Calculated properties

crystal	symmetry	system	method	result
rhombohedral Sr3Ga2O6	R-3	-	r²SCAN+rVV10	density 4.68 g/cc; energy relative to the most stable decomposition products 57 meV atom⁻¹; E_coh 5.27 eV atom⁻¹
LuAlO3	Pnma	-	PBE0	average volume per atom 9.9 A^3/atom
rhombohedral Sc6TeO12	R-3	-	r2SCAN meta-GGA	net spin moment 0.00 μ_B/atom
monoclinic ordered Ba0.25Sr0.75Ag	Pm	neutral Sr vacancy	r2SCAN meta-GGA	vacancy-induced change in total magnetic moment 0.00 μ_B
cubic Ru3Pd	Fm-3m	-	r2SCAN meta-GGA	largest local moment 1.25 μ_B; saturation magnetic polarisation J_s 0.51 T; Fermi-level spin polarization magnitude 2 %; ferromagnetic stabilization energy relative to the lowest competing magnetic order 33 meV per magnetic atom
hexagonal Ti4Al3C6	P63/mmc	-	r2SCAN meta-GGA	shear modulus 167 GPa; elastic modulus (E) 399 GPa
tetragonal Y3PtAg2(1 1 0)	P4/mmm	-	r2SCAN meta-GGA	E_vac − E_F 3.30 eV
Bi24V2O41	P222	Li on Bi's site	r²SCAN, against HSE06's band edges	deepest defect level measured from the nearest band edge 0.69 eV; photon energy ħω_max at the maximum of the defect emission band 1.35 eV; classical capture barrier 0.56 eV
orthorhombic K2GeAs2	Ibam	-	DD-r²SCANH with spin-orbit coupling	calculated E_g 1.97 eV
hexagonal Mg2InN	P63/mmc	-	HSE06 hybrid DFT	net spin moment 0.00 μ_B/atom
tetragonal Fe2Co3	I4/mmm	interstitial H	r2SCAN meta-GGA	binding energy of a single interstitial H atom -0.61 eV; lattice volume expansion due to a single hydrogen interstitial 2.5 Å³
orthorhombic La2CoGaO6	Pmma	-	r²SCAN+rVV10, harmonic	frequency of the lowest-lying optic mode at the Brillouin-zone centre (r²SCAN, imaginary taken as negative) 19 cm^-1; ω_max(Γ) (r2SCAN, no LO-TO splitting) 750 cm^-1; r2SCAN frequency of the softest cell-doubling mode (imaginary shown as negative) 22 cm^-1; softest unstable phonon frequency calculated with the r2SCAN functional (negative, or 0 if there is none) 0 cm^-1; max. phonon freq. (r2SCAN) 751 cm^-1; centre of gravity of the r²SCAN vibrational density of states 333 cm^-1
monoclinic Cu2GeO3	Cc	interstitial Cl	r²SCAN, against HSE06's band edges	E_A − E_V 0.54 eV; deepest defect level measured from the nearest band edge 0.54 eV
monoclinic Sr4Cu2O7	P21/c	-	r2SCAN meta-GGA	elongation of the Wulff shape 1.2; flatness of the crystal's equilibrium form 1.262; area fraction of the dominant facet family in the Wulff shape 39 %; weighted surface energy of the Wulff shape 0.87 J/m2; E_form (5 nm NP) -2.092 eV atom⁻¹; degree of sphericity of the equilibrium crystal habit 0.85
monoclinic Ba2Cu2ThTe5	C2/m	-	HSE06 hybrid DFT	calculated E_g^dir 0.90 eV; calculated band gap with SOC 0.53 eV
monoclinic Ce4OsGa	C2/c	-	r²SCAN+rVV10	formation energy per atom -0.27 eV atom⁻¹